{"compound": "triclinic C16H4F10N4", "space_group": "P-1", "system": "at 2 GPa", "method": "HSE06+D3(BJ)", "calculated band gap [eV]": 3.17}
{"compound": "Cd3Hg2S3Te2", "space_group": "I-4m2", "system": "-1.2% uniaxial strain along [001]", "method": "SOGGA11", "calculated band gap [eV]": 0.84}
{"compound": "hexagonal Mn4GaC2As", "space_group": "P-6m2", "system": "at 1.5 GPa", "method": "r²SCAN", "calculated band gap [eV]": 0.00}
{"compound": "monoclinic TaCuTe2", "space_group": "P21/m", "method": "HSE", "calculated band gap [eV]": 0.00}